Calculated properties

With ωB97M-V//ωB97X-D3(BJ), we obtain for the vapor-phase elimination of atomic F from FeF(CO)3 to give Fe(CO)3 (remark: not checked against measurements; far from the other functionals; a ground state's spin is unsure) a BDE at 0 K of 4.68 eV.